Na2Li2PtO4 (sodium lithium platinum oxide) (#8) / DFT-LDA (remark: doubtful: it includes the strain energy of another functional's geometry) / energy of mixing ΔE_mix (reference states: Li4PtO4 and Na4PtO4, both in space group I4/m) 48.12 meV per atom